Computed values

formula; space group; system; method; remark; result
aqueous conversion of [NbO(C2H4NO2)(C2H5NO2)(OH)2] (distorted octahedral, singlet, ligand bound by 1 amine N and 2 carboxyl O, protonated at amine N) to [NbO(C2H4NO2)2(OH)] (octahedral, singlet, ligand bound by 2 amine N and 2 carboxyl O); -; "balanced by liquid water; ligand, in any protonation state: glycinate"; PBE0-D3(BJ)/SMD//B3LYP-D4 with no outer waters; not checked against measurements; standard Gibbs energy change at 25 °C 6.8 kJ/mol
Si_2O≡Si• dangling bond with added OH, near the SiO2/Si(001) interface; -; 1.3 Å from interface 1 on the Si side; r2SCAN meta-GGA; "one site in one model; its depth differs with its charge; this method missed its lab check"; "O-H bond length (charge state 0) 0.963 Å; harmonic O-H stretch wavenumber (charge state 0) 3796 cm-1; anharmonic O-H stretch wavenumber (charge state 0) 3621 cm-1; harmonic O-D stretch wavenumber (charge state 0) 2763 cm-1; anharmonic O-D stretch wavenumber (charge state 0) 2670 cm-1"
the reaction N2O* → NO* + N* on Ir(111) precovered with 1.9 (EtCp) per nm²; -; 1.61 nm² cell; RPBE//rev-vdW-DF2; "not checked against measurements; the layer rearranges into a lower form than its reference"; reaction energy (each species adsorbed separately) -0.82 eV
bare TiN(100); -; ordered monolayer of the alkyne C12H5F17 (R-C≡CH → RCC* + ½ H2, R = 1H,1H,2H,2H-perfluorodecyl), 2.8 molecules per nm², 1 per cell; BEEF-vdW on rev-vdW-DF2 geometries; "this kind of calculation missed its lab check; such changes were mostly too negative"; change in work function on coating 1.61 eV
diamond cubic silicon; -; substitutional Cd (Cd_Si), spin-polarized, total moment 2 μB at charge state 0 and 1 μB at charge state -1; DD-r2SCAN + one-dimensional multiphonon theory with HSE06 coupling; "the spin is unsure; the carrier changes its orbital on the way; from an extrapolated curve; other routes probably dominate; such values missed their lab check badly, and real capture can be far faster"; direct multiphonon capture cross-section at 300 K (hole capture at charge -1) 1e-18 cm²
amorphous In-Ga-Zn oxide (In:Ga:Zn = 4:1:1); -; "In atom (bonded to 6 O; 3.69 Å from the defect) at an O vacancy holding one H (charge +1; as H on metal; the missing O was bonded to 3 In; nearest metals In at 2.1 Å, In at 2.2 Å, In at 2.9 Å, In at 3.7 Å and In at 3.7 Å)"; r2SCAN meta-GGA; "such values missed their lab check, which had only other elements; a learned potential made the glass"; "quadrupole coupling C_Q of ¹¹⁵In 307 MHz; field-gradient asymmetry η 0.86"
the gas-phase ligand exchange SiH3OCH3 + BH3 → SiH4 + BH2OCH3; -; -; CCSD(T)//ωB97X-D3(BJ); not checked against measurements; reaction enthalpy at 298 K -69.7 kJ/mol
transition state of the gas-phase ligand exchange Ti(CH3)2Cp2 + BH3 → TiH(CH3)Cp2 + BH2CH3; -; S = 0 pathway; ωB97X-D3(BJ); -; "magnitude of the imaginary frequency 96 cm-1; H-B distance (additional bond between the two reactants) 1.54 Å; H-B Mayer bond order (additional bond between the two reactants) 0.18; total Hirshfeld charge on the first reactant's atoms 0.20 e"
Q³ α-cristobalite SiO2(101) surface (4.9 SiOH nm⁻²); -; band of the O-H stretch of hydrogen-bonded OH bonded to Hf (one mode per cell) at the reacting site before the step O-Hf(C5H5)(OH)2* + H2O → O-Hf(OH)3* + CpH (earlier: HfCp(NMe2)3 binds at O-H and loses NMe2 as HNMe2, then H2O replaces the grafted group's NMe2 with OH, releasing HNMe2 (twice)), 1.6 nm² supercell; r2SCAN+rVV10; such values missed their lab check in r2SCAN+rVV10; "harmonic wavenumber 3668 cm-1; harmonic wavenumber with D in place of H 2674 cm-1"
AuAl; P21/m; interstitial N next to a vacancy of Al, vacancy on the 2e Al site whose nearest neighbor is Au at 2.59 Å, in a hole beside the vacant site, cell with β = 92°; r2SCAN meta-GGA; "not checked against measurements; a lower pair with a displaced host atom isn't counted; only metastable, as the same atoms are lower as a pair"; "formation energy relative to that of N's most stable site (extreme Au-rich limit, where a native defect costs no energy) 1.13 eV; formation energy relative to that of N's most stable site (extreme Al-rich limit, where a native defect costs no energy) 3.06 eV; formation energy relative to that of N's most stable site (chemical potentials midway between their two extremes) 2.10 eV"
4H-silicon carbide; -; Ca dopant on a Si site (Ca_Si), 4H polytype, charge 0, spin 1, on the quasi-cubic site of Si, about Cs symmetry, nucleus: Si with 4 C at 1.85 to 1.88 Å, 1.85 Å from the atom with the most spin, mean of 2 alike; HSE06 hybrid DFT; the isotropic part lacks core polarization; "principal ²⁹Si hyperfine value (smallest in size) 13.5 MHz; principal ²⁹Si hyperfine value (middle in size) 14.0 MHz; principal ²⁹Si hyperfine value (largest in size) 14.1 MHz"
bare (110)-oriented copper surface; -; ordered monolayer of the phosphonic acid C18H39O3P (R-PO(OH)2 → RPO3H* + ½ H2, R = octadecyl), 3.72 molecules/nm², 1 per cell; optB88-vdW on rev-vdW-DF2 geometries; "not checked against measurements; noisy by about 0.05 eV"; work function of the uncoated surface 4.76 eV
amorphous In2O3 (a-In2O3); -; "O atom (bonded to 3 In; 3.40 Å from the defect) at interstitial H (charge -1; as a hydroxyl; nearest metals In at 2.6 Å, In at 2.7 Å, In at 2.7 Å, In at 2.8 Å and In at 2.9 Å)"; LAK on r2SCAN geometries; "such values missed their lab check; a learned potential made the glass; it may ionize in a larger cell; metals trap two of the electrons, and in HSE06 such forms are almost never as stable as charge +1; includes a lasting rearrangement of the glass"; quadrupole coupling C_Q of ¹⁷O 3.86 MHz
hydroxylated α-Al2O3(0001) (15.3 bridging OH/nm²); -; "band of the bend of OH bonded to two Al (the 2nd highest in wavenumber of 7 such; 2 modes per cell) at the reacting site before the step O-H* + (O)2MoF4* → (O)3MoF3* + HF (earlier: MoF6 binds at O-H and loses F as HF, then the grafted group loses F as HF to another O-H), 1.4 nm² supercell"; r2SCAN+rVV10; not checked against measurements; infrared intensity (per cell, field normal to the surface) 9.2 km/mol
bare (110) facet of InAs; -; "etch step *InCl2 + Cl2(g) → *InCl2-Cl + Cl (on 1 As) (Cl2 splitting its Cl-Cl bond; once the site has reacted with 2 Cl2), surface unit cell of 1.57 nm²"; HSE06-D3(BJ)//r2SCAN+rVV10; "not checked against measurements; a higher saddle may lie on the way; a lower path may exist; the saddle covers only a later part of the step; the saddle may be that of another motion"; "activation barrier (from the adsorbed state) 0.28 eV; transition-state energy (relative to the separated reactants) -0.19 eV"
ZrSi2 (zirconium disilicide); Cmcm, #63; F at a vacancy trap on the Zr sublattice, F (1 Si neighbours), off-lattice host Si, energy incl. vacancy formation, F delivered from HF with H2 released, μ_Zr = pure Zr; PBEsol on rescaled r2SCAN geometries; not checked against measurements; "solution energy (without zero-point energy) 4.46 eV; solution energy (with zero-point energy from r2SCAN) 4.41 eV"
gas-phase dissociative electron attachment e⁻ + PtMe3(NH2) → PtMe3 + NH2⁻; -; -; r2SCAN-D4//ωB97X-D3(BJ); not checked against measurements; thermochemical threshold energy at 0 K 1.93 eV
hydroxylated (-111) surface of monoclinic ZrO2 with 4.5 bridging OH groups per nm²; -; "surface O atom (bonded to 3 Zr, and to Zr of the adsorbate; 1.0 Å below the adsorbate-free surface's top heavy atom) beside the adsorbed product of the step O-Zr(NMe2)3* → O-Zr(NMe2)(NMeCH2)* + HNMe2 (earlier: Zr(NMe2)4 binds at O-H and loses NMe2 as HNMe2), θ = 0.75 nm⁻²"; PBEsol ΔSCF on r2SCAN+rVV10 geometries; "its lab check passed, but had no case like this; the product may have lower forms"; "core-level O 1s binding energy (from the vacuum level of the adsorbate-free surface, calibrated to one measured line) 535.07 eV; core-level O 1s binding-energy shift (relative to the substrate's own line) 0.24 eV"
a-InGaZnO4 obtained at a quenching rate of 3 K ps⁻¹; -; random atom, non-defective; LAK ΔSCF on r2SCAN geometries; "not checked against measurements; a learned potential made the glass"; "core-level O 1s binding-energy shift (relative to its element's mean in the defect-free film, mean over the 5 sites where it's bonded to 2 In, 1 Ga and 1 Zn) -0.12 eV; core-level O 1s binding-energy shift (relative to its element's mean in the defect-free film, mean over the 3 sites where it's bonded to 2 In and 2 Zn) -0.43 eV; core-level O 1s binding-energy shift (relative to its element's mean in the defect-free film, mean over the 3 sites where it's bonded to 3 In and 1 Zn) -0.21 eV"
a bilayer of GaSe-type GaInSe2 (Se-Ga-In-Se from the bottom) on ZrSe2 in AbC CaaC stacking; -; sites lettered from the bottom, anions in capitals, strained to a common lattice; r2SCAN+rVV10; not checked against measurements; "energy relative to AbC AbbA stacking 81.88 meV per unit cell; interlayer spacing between the facing atomic planes 3.809 Å; electrostatic potential step (vacuum above minus below) -162.3 mV"
In_Al point defect close to the interface of amorphous Al2O3 on amorphous InGa3Zn2O8; -; 2.3 Å deep in the a-Al2O3 layer measured from interface 2, bonded to 4 O; HSE06 hybrid DFT; "one site in one model; involves a charge at which the stack's own anions bond to each other; this method missed its lab check; includes rebonding"; mass-weighted displacement ΔQ between the charge states (+2/0) 12.9 amu^½ Å
hexagonal La2O3; P-3m1; Y on La's site next to a vacancy of La, charge -3, atom: Y with 5 O at 2.19 to 2.50 Å, part of the defect; r2SCAN ΔSCF; such values missed their lab check, which had only other elements; "core-level Y 3d binding-energy shift (relative to Y on La's site at charge 0) -0.53 eV; initial-state part of the Y 3d shift (relative to Y on La's site at charge 0) -0.53 eV; final-state (screening) part of the Y 3d shift (relative to Y on La's site at charge 0) 0.00 eV"
RuSi (ruthenium monosilicide); Pm-3m, #221; vacancy-mediated migration of Cd, substitutional on the Ru site, paired with V_Ru; RPBE on r2SCAN geometries; "the same calculation in r2SCAN missed its lab check; may not be converged with the cell's size"; activation energy of diffusion at a fixed vacancy concentration 2.99 eV
Si–Si bond rupture in aqueous medium with F⁻ as the etching species (silicon represented by the cluster Si(OH)3–SiH2SiH3); -; associative attack at 1 molar etchant, with 3 more water molecules included explicitly; ωB97M-V/C-PCM//B3LYP-D4; this method missed its lab check; "Gibbs energy of the reactant complex relative to the separated reactants (25 °C) 4.0 kJ/mol; Gibbs energy of the first transition state relative to the separated reactants (Si-F forms, 25 °C) 37.5 kJ/mol; Gibbs energy of the first intermediate relative to the separated reactants (adduct, 25 °C) 17.4 kJ/mol; Gibbs energy of the second transition state relative to the separated reactants (Si-Si breaks, 25 °C) 29.7 kJ/mol; Gibbs energy of the second intermediate relative to the separated reactants (with the bond broken and a new group on the center, 25 °C) 2.1 kJ/mol; Gibbs energy of the third transition state relative to the separated reactants (H transfer, 25 °C) 8.2 kJ/mol"
Si0.5Ge0.5(100)-(2×1), with one H on each dimer atom; -; "etch step H(g) → H (on its neighbour Ge), with the surface's Ge-Ge parted (the first reaction of H• near the Si-Ge back bond of (*Ge)(*Si)SiH2; once the site has reacted with 1 H2), near the site: one Ge atom starts bonded to Si at 2.39, Ge at 2.43, Ge at 2.44, Ge at 2.45 Å, 1.22 nm² cell"; rev-vdW-DF2//r2SCAN+rVV10; "not checked against measurements; one random arrangement of the alloy"; reaction energy (from the separated reactants to the product) -1.04 eV
gas-phase reaction SiCl4 + PH3 → PH2SiCl3 + HCl; -; -; ωB97X-D3(BJ); -; "activation entropy at 298 K and 1 bar (from separated reactants, singlet path) -126.9 J/(mol K); zero-point contribution to the activation enthalpy (from separated reactants, singlet path) 1.9 kJ/mol"
SiH3SiH2SiH2 on IrSi(011) (axes b < a < c), Si termination, precovered with 5.1 F per nm²; -; 1.57 nm² surface supercell; optB88-vdW//rev-vdW-DF2; "the same calculation in rev-vdW-DF2 missed its lab check on clean surfaces; an adsorbate has partly split; an adsorbed state may be short-lived"; change in adsorption energy from the clean surface (positive if weaker) 0.54 eV
clean NiSi(010) (Pnma setting, b the shortest axis); -; C atom (bonded to O and Co, and to Si of the surface) of intact adsorbed dicobalt hexacarbonyl tert-butylacetylene, θ = 0.44 nm⁻²; PBEsol ΔSCF on r2SCAN+rVV10 geometries; "not checked against measurements; the thin slab distorts; the surface is metastable, as it has a lower form; partly dissociated, with a bond stretched by over 18%; a bond of the surface opens"; core-level C 1s binding-energy shift (relative to C bonded to O and Co in gaseous CCTBA, a mean over 6 such atoms, after adding the adsorbate-free surface's work function) -3.12 eV
rutile stannic oxide; -; In–N complex (In_Sn–N_O), charge +3, spin 1/2, about C1 symmetry, nucleus: Sn with 6 O at 2.00 to 2.24 Å, 3.16 Å from the atom with the most spin; HSE06 hybrid DFT; the isotropic part lacks core polarization; "isotropic ¹¹⁹Sn hyperfine coupling a -195 MHz; axial ¹¹⁹Sn hyperfine coupling b (A∥ = a + 2b) -16.8 MHz"
first TS of Mo-O cleavage (MoO3 cluster model MoO2(OH)-OMoO2OH, etching species F⁻, aqueous); -; "2 further explicit waters, etchant at 1 mol/L, a path on which the metal first binds the new group; at this point: Mo-F forms and H transfer"; ωB97M-V/SMD//B3LYP-D4; -; "Mo-O Wiberg bond order (bond to the leaving group) 0.87; intrinsic atomic orbital charge on the central Mo 1.94 e; intrinsic atomic orbital charge on the leaving O -0.82 e; Mo-F Wiberg bond order (forming bond) 0.04"
oxygen adatom on Si-terminated TaSi2(10-12) bearing 11.8 preadsorbed oxygen atoms per square nanometre; -; 1.53 nm² surface supercell; RPBE//rev-vdW-DF2; "the same calculation in rev-vdW-DF2 missed its lab check on clean surfaces; the surface itself rearranges; the layer rearranges into a lower form than its reference; the layer has a lower arrangement that the search missed"; "formation energy (against H2O(g) and H2(g)) -1.54 eV; change in adsorption energy from the clean surface (positive if weaker) -0.52 eV"
monolayer AgBiP2Se6 with a CuInP2S6-type structure; -; paraelectric phase, on the ferroelectric lattice; DFT-LDA; not checked against measurements; energy relative to the polar form 70.06 meV per 10-atom cell